Computed values

## Nb2Mo2C3 (R3m), 4 + 4 superlattice
r2SCAN meta-GGA results
ΔHf: -0.36 eV per atom

## Ga2Se2S (I41md, no. 109)
DFT-LDA results
hole effective mass (harmonic mean over directions): 0.404 mₑ

## TiS (P63/mmc)
r2SCAN meta-GGA results
electronic DOS in a window of about ±0.4 eV centered on the Fermi energy: 0.605 states/eV per atom

## CdSiAsP (I212121, no. 24), 1/1 SL
HSE06 hybrid DFT results
ΔHf: -0.23 eV per atom

## β-dichromium nitride (P-31m, no. 162)
r²SCAN+rVV10 results
electronic DOS in a window of about ±0.4 eV centered on the Fermi energy: 1.016 states/eV per atom

## RuFe3 (P63/mmc, no. 194)
SevenNet-0 (machine-learned potential) results
Hill shear modulus: 40.82 GPa
E_Hill: 111.6 GPa
single-crystal elastic constant C11: 205.6 GPa
single-crystal elastic constant C12: 137.5 GPa
single-crystal elastic constant C13: 97.17 GPa
single-crystal elastic constant C33: 195.1 GPa

## Al2Ta3Zr (Fmm2, no. 42)
MGGAC results
calculated electronic band gap: 0.00 eV

## SnCa6GeO2 (P4/mmm, no. 123), 1/1 SL
SOGGA results
mean atomic volume: 21.1 A^3/atom